Computed values

PBE0-D3(BJ)//ωB97X-D3(BJ) predicts that the gas-phase dissociative electron attachment e⁻ + PH2Me → PH2⁻ + CH3 (remark: not checked against measurements) has a thermochemical threshold E$_{th}$(0 K) of 1.82 eV.
r2SCAN meta-GGA predicts that wz-AlN with a cation-site In concentration of 33.3% (biaxially strained (-1%) (0001) film, single Al$_{32}$In$_{16}$N$_{48}$ SQS, coherent polarization reversal through the layered hexagonal phase) (remark: not checked against measurements) has an energy barrier for polarization reversal of 583.1 meV per formula unit, an energy of the polarization-reversed state with respect to the starting state, for a fixed dopant arrangement of -0.2 meV per formula unit and a spontaneous polarization P$_{s}$ (half the switched charge along c) of 129.8 μC cm⁻².
optB88-vdW//rev-vdW-DF2 gives CH$_{3}$CHCH$_{2}$* dissociation to CH$_{2}$CHCH$_{2}$* + H* at the (111) surface of rhodium (remark: the same calculation in rev-vdW-DF2 missed its lab check) an intrinsic activation energy of the surface step, from the adsorbed reactant of 0.44 eV and an E$_{a}$,app (from the gas-phase reactant) of -0.82 eV.
DFT (PBEsol) predicts that Ir_2 cluster on graphene (lowest total energy among the structures sampled, no cluster-surface reaction) (remark: the same calculation in r2SCAN+rVV10 missed its lab check) has an energy released per atom when isolated adatoms aggregate into the cluster (positive if exothermic) of 1.75 eV, a binding energy of one atom to the rest of the adsorbed cluster, relative to an isolated adatom (positive if bound) of 3.51 eV, a per-atom energy with the bulk metal as zero of 4.80 eV and an E$_{b}$ = (E$_{slab}$ + n E$_{atom}$ − E$_{cluster}$/slab)/n of 3.57 eV.
ωB97M-V/SMD//B3LYP-D4 with no outer waters predicts that the aqueous equilibrium [Mg(H2O)6]²⁺ + H2PO4⁻ ⇌ [Mg(H2PO4)(H2O)5]⁺ + H2O (ligand, in any protonation state: phosphate) (remark: this method missed its lab check; the method's mean absolute error on like measurements is 8.1 log units) has a log K for binding at 25 °C of 4.0 and a ΔG° of reaction at 25 °C of -23.0 kJ mol⁻¹.
r2SCAN+rVV10 predicts that a C atom (in C10H25HfN2O; bonded to O and 3 C) of the adsorbed product of the step O-Hf(NEtMe)3* + tBuOH → O-Hf(NEtMe)2(OtBu)* + HNEtMe (earlier: Hf(NEtMe)4 binds at O-H and loses NEtMe as HNEtMe) on α-cristobalite SiO$_{2}$(101) surface with 4.9 single silanol groups per nm² (θ = 0.61 nm⁻²) (remark: the product may have lower forms) has a C–O bond length of 1.44 Å, a minimum bond distance r$_{min}$(C–C) of 1.52 Å, a length of the longest carbon–carbon bond of 1.53 Å and a vertical offset Δz from the highest non-H atom of the pre-adsorption surface of 2.3 Å.
ωB97M-V without VV10//ωB97X-D3(BJ) gives gaseous GaH3(NHMe2) (name: (dimethylamine)trihydridogallium) a μ$_{tot}$ of 4.91 D.
r2SCAN meta-GGA gives the $\mathrm{Pd_{Sc}}$ defect in cubic scandium trialuminide (Pm-3m) (rich conditions defined by equilibrium with the elemental solids or by vacancy formation energies falling to zero, other intermetallic or compound phases disregarded) (remark: not checked against measurements) a dissolution energy of Pd from bulk Pd (Al-rich) of -0.64 eV and a dissolution energy of Pd from bulk Pd (Sc-rich) of 1.32 eV.
rev-vdW-DF2 gives cyclo[CH2CH2CH2CHCHCH] adsorbed on Ru(0001) an adsorbate net charge from Bader charge analysis of -0.26 e, an adsorption-induced work function shift Δφ for a surface area of 1.02 nm² per adsorbate of -0.99 eV and a highest unscaled harmonic adsorbate frequency ω$_{max}$ of 2983 1/cm.
transition-state theory on optB88-vdW//r2SCAN+rVV10 predicts that the reaction MoCl5 → MoCl4* + Cl* at a full inhibitor layer of butylphosphonic acid (bound by BuPO3H2 + OH* → PC4H10O3* + H2O; 3.3 per nm²) on amorphous HfO$_{2}$ surface with an OH density of 6.7 nm⁻² (surface cell area 1.19 nm², p = 10 Pa) (remark: not checked against measurements; an unconfirmed saddle; one patch of a glass that a learned potential made; the product can fall back, so it assumes a further step that takes 1 s; with estimated vibrations) has a log10(net TOF / s⁻¹) at 250 °C, without competing reactions of -12.0, a log10(net TOF / s⁻¹) at 400 °C, without competing reactions of -12.4 and a log10(net TOF / s⁻¹) at 550 °C, without competing reactions of -12.7.
DFT-LDA predicts that polar orthorhombic (Pca21) Hf0.5Zr0.5O2 with Ba on 3.12% of the cation sites and compensating vacancies on 1.56% of the O sites ((001) film at +3% biaxial strain, one quasi-random Zr16Hf15BaO63 cell, single domain, axis 1 the long one and 3 along the polarization as counted from fluorite) (remark: not checked against measurements) has a second-order elastic constant C11 of 215 GPa, a second-order elastic constant C22 of 327 GPa, a second-order elastic constant C33 of 316 GPa, a second-order elastic constant C23 of 97 GPa, a second-order elastic constant C13 of 66 GPa and a second-order elastic constant C12 of 51 GPa.
r2SCAN meta-GGA predicts that an added Fe atom in a-SiO$_{2}$ (q = -1 e, Fermi level in mid-gap, arithmetic mean over the global-minimum sites of the cells) (remark: not checked against measurements; a learned potential made the glass) has an incorporation energy with respect to bulk Fe of 5.23 eV and an insertion energy relative to an isolated Fe atom of 0.60 eV.